hybrid DFT (HSE06) run on cubic Sc2O3 (#206), molybdenum substituting for scandium, on the 8a site with 6 O neighbours at a mean 2.12 Å finished: nearest-neighbour Mo–O distance, charge state +3 = 1.91 Å, off-center displacement of Mo (charge state +3) = 0.00 Å, nearest-neighbour Mo–O distance, charge state +2 = 1.97 Å, off-center displacement of Mo (charge state +2) = 0.00 Å, nearest-neighbour Mo–O distance, charge state +1 = 2.02 Å, off-center displacement of Mo (charge state +1) = 0.00 Å
scalar-relativistic CCSD(T) run on H + Cl system (two neutral atoms in free space), lowest electronic state found, relative to the separate atoms (remark: not checked against measurements) finished: interaction potential at an internuclear distance of 0.05 Å = 3523.3 eV, interaction potential at an internuclear distance of 0.07 Å = 2260.2 eV, interaction potential at an internuclear distance of 0.1 Å = 1353.8 eV, interaction potential at an internuclear distance of 0.125 Å = 954.9 eV, interaction potential at an internuclear distance of 0.15 Å = 706.0 eV, interaction potential at an internuclear distance of 0.2 Å = 427.5 eV
r2SCAN + harmonic transition-state theory run on AlOs (#221), interstitial fluorine diffusion, under 1 bar of F2, as if the solution stayed dilute and no compound formed (remark: not checked against measurements) finished: log₁₀ of the permeability Φ (atoms m⁻¹ s⁻¹) at 100 °C = -3.6, log₁₀ of the permeability Φ (atoms m⁻¹ s⁻¹) at 400 °C = 6.2, log₁₀ of the permeability Φ (atoms m⁻¹ s⁻¹) at 800 °C = 10.8
r2SCAN-D4//ωB97X-D3(BJ) run on the gas-phase dissociative ionization e⁻ + n-C4H10 → nPr⁺ (rearranged) + CH3 + 2 e⁻, parent molecule: butane finished: thermochemical reaction threshold ΔE(0 K) = 10.63 eV
optB88-vdW//rev-vdW-DF2 run on MoO(OH)Cl2* → MoO2Cl2* + H* on the Si-terminated Mo5Si3(110) surface (remark: this method puts whole depositions too far uphill; a bond is so stretched that an adsorbate may be little more than its pieces) finished: ΔE of reaction with adsorbates at infinite separation = 0.18 eV
PBEsol+SOC + Landauer transport run on Σ65 (740)[001] symmetric tilt grain boundary in fcc Ir (remark: the same calculation in r2SCAN missed its lab check) finished: RA product = 0.571 fΩ m², mean electron reflectivity = 52.7 %, G/A (Landauer) = 0.9223 ×10¹⁵ S/m²
HSE06//r2SCAN+rVV10 run on fluorinated rutile SnO2(110), with 4.7 terminal F and 4.7 bridging F per nm², after replacing 2.3 O per nm² by 2 F each, reaction O(surface) + 2 HF(g) → 2 F(surface) + H2O(g), 1.29 nm² cell (remark: not checked against measurements; a rebuilt layer, which a real surface needn't reach; sensitive to the slab's thickness) finished: coverage-averaged reaction energy, 0 → this coverage = -0.15 eV, mean differential reaction energy over the coverage step from 1.6 per nm² to this coverage = -0.75 eV
hybrid DFT (HSE06) run on +2 charged peroxide defect (self-trapped holes) in amorphous InGaZnO4, mean over sites at the top of the valence band, Fermi level at the conduction band minimum, against the perfect film (remark: a learned potential made the glass; not checked against measurements, and a related check on crystals missed) finished: energy required to form the defect in charge state +2 = 3.37 eV
HSE06-D3(BJ)//r2SCAN+rVV10 run on hydroxylated m-ZrO2(-111) surface (4.5 bridging OH/nm²), bis(ethylcyclopentadienyl)ruthenium adsorbed on a full inhibitor layer of trimethoxy(propyl)silane (bound by Si(nPr)(OMe)3 + H* → SiC5H13O2* + CH4O; 2.3 per nm²), 1.33 nm² cell (remark: not checked against measurements; includes a rearrangement of the surface) finished: molecular ΔE_ads (negative for binding) = -0.78 eV
PBE0-D3(BJ)/SMD//B3LYP-D4 run on aqueous oxidation of the Si-Si bond of Si(OSiH3)3-SiH3 (a cluster model of silicon under its native oxide) by HO2⁻, 3 further explicit waters, etchant at 1 mol/L, multistep oxidation (remark: this method missed its lab check) finished: free energy of the pre-reaction complex with respect to the isolated reactants at 25 °C = 31.2 kJ/mol, free energy of the adduct intermediate relative to the isolated reactants at 25 °C = 7.1 kJ/mol, second transition-state free energy at 25 °C for silicon–oxygen bond formation with hydrogen transfer and cleavage of the Si–Si and O–O bonds, referenced to infinitely separated reactants = 23.3 kJ/mol, relative Gibbs energy of the post-reaction complex (25 °C, separated reactants as zero) = -528.8 kJ/mol
r2SCAN+rVV10 run on AlMe2Cl adsorbed on bare MgO(100), coverage 0.71 per nm², intact finished: total Bader charge summed over the adsorbate atoms, net of nuclear charge = -0.06 e, adsorption-induced vacuum level shift = 0.70 eV
PBE0-D3(BJ)//ωB97X-D3(BJ) run on gas-phase ion-pair formation e⁻ + tBuNH2 → tBu⁺ + NH2⁻ + e⁻, parent molecule: tert-butylamine (remark: not checked against measurements) finished: thermochemical reaction threshold ΔE(0 K) = 9.60 eV
hybrid DFT (HSE06) run on BN (F-43m), H on N's site, charge -2, H relaxed off the site, like an interstitial beside a vacancy (remark: from a small supercell, whose images affect the defect strongly) finished: shortest H–N distance among the neighbors of H and of its initial site = 1.04 Å, radial force constant for the shortest H–N contact (counting N atoms neighbouring H or its unrelaxed site) = 29.7 eV/Å², interatomic distance from H to each of its 2nd to 3rd nearest N among the neighbours of H and of its original site = 1.91 Å, spring constant for stretching between hydrogen and each of the 2nd through 3rd closest nitrogen atoms adjacent to it or to its initial position = -0.8 eV/Å², shortest H–B distance among the neighbors of H and of its initial site = 2.02 Å, radial force constant for the shortest H–B contact (counting B atoms neighbouring H or its unrelaxed site) = 1.1 eV/Å²
a collision-limit estimate on ωB97M-V//PBE0-D3(BJ) run on gas-phase reaction HfCl3(OCH2CF3) → HfCl3 + OCH2CF3 (remark: not checked against measurements) finished: log10 of an upper bound on the high-pressure rate constant in s⁻¹ at 200 °C = -36.9, log10 of an upper bound on the high-pressure rate constant in s⁻¹ at 300 °C = -27.1, log10 of an upper bound on the high-pressure rate constant in s⁻¹ at 400 °C = -20.1
PBE0-D3(BJ)//ωB97X-D3(BJ) run on gaseous Si(NiPr2), name: (diisopropylamido)silicon (remark: not checked against measurements) finished: IE_v = 6.31 eV, ionization energy (adiabatic) = 5.88 eV
LAK on r2SCAN geometries run on amorphous In-Ga-Zn-O (In:Ga:Zn = 1:3:2), In atom (neighbours O at 2.05, 2.10, 2.11, 2.24 and 2.27 Å; nearest metal Ga at 3.03 Å; 4.26 Å from the defect) at an O vacancy (charge +1; the missing O was bonded to 1 In and 2 Zn; nearest metals In at 2.0 Å, Zn at 2.0 Å, Zn at 2.5 Å, In at 3.4 Å and In at 3.4 Å) (remark: a learned potential made the glass; this form is never the stable one in HSE06) finished: integrated s spin density within the atom's PAW sphere = 0.002 electrons, p-orbital spin population in the atom's PAW sphere = 0.000 electrons, d component of the site-projected spin magnetisation (PAW sphere) = 0.000 electrons